DFT results

SevenNet-0 (machine-learned potential) predicts that NiPd in R-3m ((0001) biaxial strain, ε = +1.5%) has an energy relative to the unstrained cell of 4.667 meV/atom and a mean in-plane stress, positive in tension of 3.563 GPa.